Simulation summary

Within ωB97M-V/C-PCM//B3LYP-D4, water-induced Sc–O bond scission in aqueous Sc(OH)₂(H₂O)-OSc(OH)₂(H₂O) (a molecular model of Sc₂O₃) (+3 explicit H2O, pure H2O, hydrolysis) (remark: this method missed its lab check; the metal has fewer neighbors than in many solids, so may react far more easily than its film; the metal may hold too few waters; ωB97M-V's barriers on metals are below measured ones; forms with a further bridge, which can be much lower, were left out) is found to have a ΔG‡ at 25 °C (maximum rise in G from the reactants or any prior minimum) of 47.7 kJ/mol and a log10 of the reaction rate per bond in 1/s from the Eyring equation for pure water at 25 °C of 4.4.